When a neutral interstitial C atom (C_i) in CsCl-type MgTl (Tl-rich limit, 32-atom supercell) is calculated with r²SCAN (remark: doubtful: it includes the strain energy of another functional's geometry), the ΔE_f is 2.56 eV.